DFT results

a shorted capacitor of polar (Pca21) Hf0.5Zr0.5O2 (001) on Ti-ended TiN(111) and under Au(111), 8 cation planes thick, ordered alloy, rock-salt TiN and fcc Au strained to fit the film, abrupt single-domain model, polarization counted from cubic fluorite, polarized away from the top interface, at the interface that the polarization points away from; r²SCAN+rVV10 (remark: not checked against measurements; the film became distorted at an interface; the film reconstructed here); density of atomic contacts across the interface between film-side O and electrode-side Au 5.0 per nm²; minimum distance between O in the film and Au in the electrode 2.20 Å; mean separation of film O and electrode Au atoms in contact across the interface 2.25 Å; density of atomic contacts across the interface between film-side Zr and electrode-side Au 3.8 per nm²; minimum distance between Zr in the film and Au in the electrode 3.53 Å; mean separation of film Zr and electrode Au atoms in contact across the interface 3.61 Å